{"compound": "Fe7Ni", "space_group": "#12", "system": "(001) plane strained biaxially by -1%", "method": "PET-OMat-S (machine-learned potential)", "energy relative to the unstrained cell [meV/atom]": 2.286, "mean in-plane stress, positive in tension [GPa]": -3.248}